Simulation summary

ωB97X-D3(BJ) run on gaseous S(NEt2)2⁻, doublet, in loosely held pieces, anion of: bis(diethylamido)sulfur (remark: the ion is at best metastable) finished: shortest S-N distance = 1.767 Å